Compound  Symmetry  System  Theory  Surface energy [J/m²]
La3AlSe6  Cmc21  (110) surface  r²SCAN  0.48
(221)-oriented Hf$_{2}$NbAl surface  Cmcm, orthorhombic  -  r²SCAN  2.00
(213)-oriented Cu$_{3}$AsTe$_{4}$ surface  I$\bar{4}$2m, tetragonal  -  r2SCAN+rVV10  0.48
(101)-oriented Nb$_{4}$FeP surface  P4/mcc, tetragonal  -  r²SCAN  2.28
Cd2InBi5  Cm  (11-1) surface  RPBE  0.15
(103)-oriented YRhGe$_{2}$ surface  Immm, orthorhombic  -  r²SCAN  1.23
(210)-oriented Zn$_{2}$Ge$_{2}$AsP$_{3}$ surface  C2, monoclinic  -  r²SCAN  0.88
(331)-oriented C15b CaMgNi$_{4}$ surface  -  -  r²SCAN  1.54